Calculated properties

Formula; Space group; Case; Theory; Result
K4PtP2; R-3m; neutral P vacancy, 28-atom cell; PBEsol; mean density of states in a window of roughly ±0.4 eV centred on EF 0.713 states/eV per atom
CrPt6Au; P4/mmm; Ga substituting for Au, 1 in 4; PBEsol; "mean density of states in a window of roughly ±0.4 eV centred on EF 1.037 states/eV per atom; electron spin polarization in an energy window around EF 33.08 %; maximum atom-resolved spin moment 2.303 Bohr magnetons"